Simulation summary

Task: estimate the PET-OMat-S (machine-learned potential) result for GaZn2Y in P6_3/mmc (remark: without LO-TO splitting).
Answer: highest optical phonon frequency at Γ 186 1/cm

Q: What does BEEF-vdW give for a neutral niobium-on-palladium antisite (Nb_Pd) in PdFe2Nb in P4/mmm (32-atom cell)?
A: The mean density of states in a window of roughly ±0.4 eV centred on EF is 0.910 states/eV per atom, the degree of spin polarisation around EF is -55.08 %, the net spin magnetic moment per cell is 23.17 Bohr magnetons and the highest spin moment of any atom is 1.894 Bohr magnetons.

Task: estimate the evGW0@PBEsol result for CdZnS2 in P3m1.
Answer: computed band gap 2.54 eV

Q: What does HISS give for SnAgScS4 in Imma?
A: The computed largest eigenvalue gap in the neighborhood of the Fermi level is 1.442 eV and the computed energy of the lowest unoccupied state relative to the highest occupied state is 1.442 eV.

Task: estimate the HSE06 result for the (001) ZnNaKO2 surface in C2/c (4.4 Å film).
Answer: computed band gap 3.03 eV

Q: What does GGA-PBEsol give for a neutral titanium-on-ruthenium antisite (Ti_Ru) (site 1 of 3) in Ru5Ti4Si in P4/mmm (40-atom cell)?
A: The mean density of states in a window of roughly ±0.4 eV centred on EF is 0.393 states/eV per atom.

Task: estimate the MACE-MPA-0 (machine-learned potential) result for the (110) AgPd2V surface in P4/mmm (3.9 Å film).
Answer: specific surface energy 1.48 J m-2

Task: estimate the r²SCAN+D3(BJ) result for a hafnium-on-yttrium substitution (Hf_Y) in Y4SiSb2 in I-42d (1 in 16).
Answer: mean density of states in a window of roughly ±0.4 eV centred on EF 0.758 states/eV per atom